Q: What does LAK ΔSCF on r2SCAN geometries give for a Pt atom (bonded to 1 C at 1.98 Å, 6 Pt at 2.70 to 3.08 Å and 1 Hf at 3.06 Å; bonded to the added C; 0.3 Å outside the electrode's outer plane) at C on O's site (1.3 Å outside the electrode's outer plane) in a stack of Pt(111)-electrode/monoclinic HfO2(010)/Pt(111)-electrode structure (remark: atoms' shifts narrowly missed their lab check; one small model of the interface; atoms move off their sites)?
A: The ΔBE (Pt 4f, same atom, with defect minus without) is 0.39 eV.